First-principles data

At the GFN1-xTB (tight binding) level, Ag9Cu (space group P4/m) (-1.5% biaxial strain in the (100) plane) shows a mean atomic volume of 18.3 Å3/atom.

At the DFT-PBEsol level, Hf3VMoC5 (space group Cm) shows a mean atomic volume of 11.1 Å3/atom.

At the DFT-r2SCAN level, CaSn2Se3 (space group Immm) shows a mean atomic volume of 27.2 Å3/atom.

At the DFT-PBEsol level, Hf2FeSi (space group Pmmn) shows a mean atomic volume of 16.2 Å3/atom.

According to DFT-r2SCAN, Li2HPS4 (space group P1) has a mean atomic volume of 18.8 Å3/atom.

At the PET-OMat-S (machine-learned potential) level, Fe3Ni2 (space group P-3m1) shows a mean atomic volume of 12.8 Å3/atom.

At the DFT-PBEsol level, Ni3Au6Sn2Bi (space group P3m1) shows a mean atomic volume of 18.0 Å3/atom.

At the DFT-HSE06 level, B5P2AsSb2 (space group R3m) (ordered R3m structure with 12% unlike-atom pairs) shows a mean atomic volume of 14.4 Å3/atom.